| Compound | Space group | System | Functional | Lowest zone-centre optic mode frequency (negative when imaginary) [cm⁻¹] | Phonon-induced electrical resistivity parallel to the basal plane at 300 K [μΩ·cm] | c-axis ρe-ph at 300 K [μΩ·cm] | λep | Conduction-electron mean free path at 300 K [nm] |
|---|---|---|---|---|---|---|---|---|
| B2 MgAu | Pm-3m | -1.6% uniaxial strain along [001] | DFT-PBEsol | 202.7 | 5.721 | 5.751 | 0.372 | 16.42 |